Simulation summary

[PET-OMat-S (machine-learned potential)] monoclinic Co2La4SiGe3 [Cm]: shear modulus (VRH average) = 28.18 GPa, Young's modulus (Voigt–Reuss–Hill average) = 74.56 GPa, frequency of the highest optical mode at Γ in the computed cell = 317.3 cm⁻¹, enthalpy of mixing ΔH_mix from the C2/m end members La2CoGe2 and La2CoSi2 = -9.064 meV per atom, Poisson's ratio νH in the Hill approximation = 0.323, polycrystalline longitudinal sound velocity = 4.037 km s⁻¹
[SevenNet-l3i5 (machine-learned potential)] orthorhombic PdHf2Si2 [Immm]: shear modulus (VRH average) = 65.32 GPa, Young's modulus (Voigt–Reuss–Hill average) = 173.1 GPa, Poisson's ratio νH in the Hill approximation = 0.325, polycrystalline longitudinal sound velocity = 4.946 km s⁻¹, transverse elastic wave velocity in the polycrystal = 2.517 km s⁻¹, θD from the mean sound velocity = 328.3 K
[DFT-PBEsol] orthorhombic BeCsF3 [P212121]: shear modulus (VRH average) = 7.45 GPa, Young's modulus (Voigt–Reuss–Hill average) = 19.40 GPa, Poisson's ratio νH in the Hill approximation = 0.303, polycrystalline longitudinal sound velocity = 2.714 km s⁻¹, transverse elastic wave velocity in the polycrystal = 1.444 km s⁻¹
[MACE-MPA-0+D3(BJ) (machine-learned potential)] monoclinic MoWSSe3 [P21/m]: shear modulus (VRH average) = 36.13 GPa, Young's modulus (Voigt–Reuss–Hill average) = 89.72 GPa, Poisson's ratio νH in the Hill approximation = 0.242
[rVV10] S [P3221] (remark: doubtful: it relaxed to a cell whose proportions differ from the given one's by over 8%): shear modulus (VRH average) = 9.95 GPa, Young's modulus (Voigt–Reuss–Hill average) = 25.57 GPa, Poisson's ratio νH in the Hill approximation = 0.285, polycrystalline longitudinal sound velocity = 3.878 km s⁻¹, transverse elastic wave velocity in the polycrystal = 2.127 km s⁻¹, θD from the mean sound velocity = 244.0 K [measured: S (Fddd): Young's modulus = 19.4 GPa; S (amorphous, glassy): shear modulus = 2.1 GPa (273 K), Poisson's ratio = 0.379 (273 K); S (orthorhombic, Fddd): Debye temperature = 165 K (0 to 10 K, calorimetric)]
[SevenNet-0 (machine-learned potential)] tetragonal Ga2GeS [I-42d]: shear modulus (VRH average) = 8.20 GPa, Young's modulus (Voigt–Reuss–Hill average) = 23.10 GPa, C11 = 51.09 GPa, C12 = 44.06 GPa, C13 = 34.53 GPa, C33 = 50.57 GPa
[PET-MAD-S 1.6 (machine-learned potential)] trigonal K2Fr4I3Cl3 [P-3m1]: shear modulus (VRH average) = 5.63 GPa, Young's modulus (Voigt–Reuss–Hill average) = 14.73 GPa, C11 = 19.44 GPa, C12 = 7.50 GPa, C13 = 10.61 GPa, C33 = 19.64 GPa
[SevenNet-0 (machine-learned potential)] triclinic Sc2BiY5O12 [P1]: shear modulus (VRH average) = 53.11 GPa, Young's modulus (Voigt–Reuss–Hill average) = 141.3 GPa, frequency of the highest optical mode at Γ in the computed cell = 584.2 cm⁻¹, enthalpy of mixing ΔH_mix from the R-3 end members Y3ScO6 and Bi3ScO6 = 2.213 meV per atom, Poisson's ratio νH in the Hill approximation = 0.331, polycrystalline longitudinal sound velocity = 6.315 km s⁻¹
[DFT-PBEsol] orthorhombic PdRb2Se2 [Immm]: shear modulus (VRH average) = 14.10 GPa, Young's modulus (Voigt–Reuss–Hill average) = 36.52 GPa, Poisson's ratio νH in the Hill approximation = 0.295, polycrystalline longitudinal sound velocity = 3.099 km s⁻¹, transverse elastic wave velocity in the polycrystal = 1.671 km s⁻¹, θD from the mean sound velocity = 181.5 K
[PET-OMAD-S (machine-learned potential)] monoclinic Al2La2SrGe4 [Cm]: shear modulus (VRH average) = 27.48 GPa, Young's modulus (Voigt–Reuss–Hill average) = 71.93 GPa, frequency of the highest optical mode at Γ in the computed cell = 305.4 cm⁻¹, enthalpy of mixing ΔH_mix from the C2/m end members Sr3Al2Ge4 and La3Al2Ge4 = 12.10 meV per atom, Poisson's ratio νH in the Hill approximation = 0.309, polycrystalline longitudinal sound velocity = 4.160 km s⁻¹
[PET-MAD-S 1.6 (machine-learned potential)] orthorhombic AgLi2NaI4 [Aem2]: shear modulus (VRH average) = 3.12 GPa, Young's modulus (Voigt–Reuss–Hill average) = 8.80 GPa, Poisson's ratio νH in the Hill approximation = 0.409, polycrystalline longitudinal sound velocity = 2.319 km s⁻¹, transverse elastic wave velocity in the polycrystal = 0.908 km s⁻¹, θD from the mean sound velocity = 93.01 K
[PET-MAD-S 1.6+D3(BJ) (machine-learned potential)] Ag3InAl2Se6 [I-4]: shear modulus (VRH average) = 15.39 GPa, Young's modulus (Voigt–Reuss–Hill average) = 42.24 GPa, C11 = 70.37 GPa, C12 = 49.75 GPa, C13 = 48.46 GPa, C33 = 63.32 GPa